Calculations on ordered HfS1.5Se0.5 (P3m1) (+3.38% [0001]/[11-20] shear strain) with MACE-MPA-0+D3(BJ) (machine-learned potential) yield a strain energy of 0.557 meV per atom and a stress in shear of 0.244 GPa. With MACE-MPA-0 (machine-learned potential), we obtain for K2TaBiO6 (Fm-3m) a VRH shear modulus G of 86.14 GPa, a Hill Young's modulus EH of 208.8 GPa, a c11 of 269.2 GPa, a c12 of 46.64 GPa, a c44 of 72.52 GPa and a polycrystalline Poisson's ratio ν (Hill average) of 0.212.